1. Tl2CdSnTe4 (#121), temperature: 300, doping: 20: r2SCAN's bands with HSE06's correction to the gap (with spin-orbit coupling) calculated band gap with spin-orbit coupling, negative for an overlap 0.69 eV